[r2SCAN] C4NbZr3 (R-3m): density of states within about 0.4 eV of the Fermi level = 0.229 states/eV per atom